* a-InGaZnO4 obtained at a quenching rate of 3 K ps⁻¹, In atom (bonded to 5 O; to 6 O without the defect; 2.29 Å from the defect) at an O vacancy (charge +2; the missing O was bonded to 3 In; nearest metals In at 1.9 Å, In at 2.3 Å, In at 2.3 Å, Ga at 3.0 Å and Ga at 3.5 Å): r2SCAN (remark: not checked against measurements; a learned potential made the glass; without the cell's charged background, about 0.2 eV higher per unit of positive charge; with the core hole its sign may differ) In 1s binding energy shift in the initial-state approximation, relative to the In mean in the pristine film 0.48 eV, In 1s binding energy shift in the initial-state approximation, relative to the same atom without the defect 0.36 eV
* Cu(111) surface carrying 9.1 adsorbed chlorine atoms per nm², with no termination before adsorption, removal of one surface atom as Cu(g), surface area of 0.66 nm² per cell: RPBE//r2SCAN+rVV10 (remark: not checked against measurements; an upper bound) energy of removal at the most favourable site found, using surface ligands where any are needed 3.03 eV
* gaseous Zn(SiHCl2)Cl: ωB97X-D3(BJ) μ_tot 1.42 D
* α-GeTe (R3m), K on Ge's site: DD-RSH-CAM (remark: this method missed its lab check) most positive stable charge state 0.00 e, lowest charge state that is stable -1 e